First-principles data

| Crystal | Symmetry | Theory | Result |
|---|---|---|---|
| MgZnSe2 | Pna21 | HSE06 | calculated band gap Eg 3.13 eV |
| Ba(N3)2 | No. 70 | DD-RSH-CAM | calculated fundamental gap at the DD-RSH-CAM level 6.87 eV |
| Ti7N8(0001) slab | No. 166 | r²SCAN | work function Φ 7.30 eV |
| K3HgInTeS3 | No. 14 | HSE06 with spin-orbit coupling | HSE06+SOC band gap 2.23 eV; VBM spin splitting (HSE06) 0.000 meV; linear-in-k spin-splitting parameter of the valence band edge from HSE06 0.00 eV Å; Rashba-like share of the spin pattern at the top of the valence band (HSE06 hybrid functional) 0.00 %; CBM spin splitting (HSE06) 0.000 meV; coefficient of the k-linear term in the conduction-band-edge spin splitting calculated with HSE06 0.00 eV Å |